Calculated properties

α-gallium mononitride, As replacing N neighboring a F interstitial, charge 0, spin 1/2, about Cs symmetry, nucleus: Ga with 3 N at 1.90 to 1.92 Å and 1 As at 2.31 Å, 2.31 Å from the atom with the most spin
functional: PBEsol on HSE06 geometries
remark: this charge is never the stable one; the isotropic part lacks core polarization
gallium-69 contact hyperfine constant: 104 MHz
dipolar hyperfine coupling T(⁶⁹Ga) (A∥ = A_iso + 2T): 50.3 MHz